| Compound | Symmetry | Theory | Static dielectric constant κ | expt. |
|---|---|---|---|---|
| Sr$_3$Mn$_2$O$_6$ | R$\bar{3}$c, rhombohedral | r²SCAN+U and HSE06 | 13.7 | - |
| MgIn2Te2Se2 | C2 | r²SCAN and r²SCAN+rVV10 | 9.8 | - |
| LaAlIrO6 | P-31c | r²SCAN and HSE06 | 20.1 | - |
| MgZn$_2$MnS$_4$ | I$\bar{4}$2m, tetragonal | r²SCAN and HSE06 | 7.6 | - |
| PbCN$_2$ | Pnma, orthorhombic | r²SCAN and r²SCAN+rVV10 | 35.9 | - |
| La2SeF4 | R-3m | DFT (r2SCAN) | 15.8 | - |
| jacobsite (MnFe$_2$O$_4$) | - | r²SCAN+U and HSE06 | 16.5 | static permittivity 15 (jacobsite, mineral, radio to microwave frequency) |
| BiSe2 | C2/m | r²SCAN and r²SCAN+rVV10 | 53.7 | - |
| H5K3Mn | I4/mcm, #140 | r²SCAN and HSE06 | 8.4 | - |
| MnS$_2$O$_6$F$_2$ | P$\bar{3}$, trigonal | r²SCAN+U+rVV10 and HSE06 | 4.3 | - |
| ZnInCrS$_4$ | Imma, orthorhombic | r²SCAN and PBEsol+U | 13.2 | - |
| FeB$_2$O$_4$ | P$\bar{1}$, triclinic | r²SCAN+U and HSE06 | 9.1 | - |
| LaYTi$_2$O$_6$ | Pmc2$_1$, orthorhombic | r²SCAN+U and HSE06 | 21.5 | - |
| Cs$_2$B$_{12}$H$_{12}$ | Fm$\bar{3}$, cubic | DFT (r2SCAN) | 3.8 | - |
| Ca$_4$Al$_2$Si$_2$O$_{11}$ | C2, monoclinic | DFT (r2SCAN) | 15.6 | - |
| MnInGaF6 | P312 | r²SCAN+U and HSE06 | 12.1 | - |